DFT results

bare (110)-oriented molybdenum surface, adsorbed product of the step SiH4 → SiH3* + H*, θ = 0.89 nm⁻² by r2SCAN on r2SCAN+rVV10 geometries (remark: the product may have lower forms) -> WF after adsorption 4.50 eV